Computed values

SiH4(ad) + F(ad) → SiH3(ad) + HF(ad) on TiSi2(021) (C49 phase, Si termination, a < c < b) by harmonic transition-state theory on RPBE//rev-vdW-DF2 (remark: a lower path, on which other bonds change too, may exist) -> log10 of the forward rate constant in s⁻¹ (200 °C, per site at unit coverages) -0.6, log10 of the forward rate constant in s⁻¹ (300 °C, per site at unit coverages) 1.8, log10 of the forward rate constant in s⁻¹ (400 °C, per site at unit coverages) 3.5, log10 of the backward rate constant in s⁻¹ (300 °C, per site at unit coverages) 3.0
TiN(111) capped by 1 ML O in the next-layer N positions, with one in three O bearing H, reaction O-H* + CoCp2 → O-Co(C5H5)* + CpH (CoCp2 = bis(cyclopentadienyl)cobalt), at a gas pressure of 10 Pa, in a 0.93 nm² simulation cell by transition-state theory on r2SCAN+rVV10 (remark: this method missed its lab check on sticking probabilities; from a constrained structure, not a true saddle; with estimated vibrations) -> log10 of the net rate per site in s⁻¹, ignoring competing reactions (150 °C) 0.9, log10 of the net rate per site in s⁻¹, ignoring competing reactions (250 °C) 0.7, log10 of the net rate per site in s⁻¹, ignoring competing reactions (350 °C) 0.6, log10 of the net rate per site in s⁻¹, ignoring competing reactions (450 °C) 0.5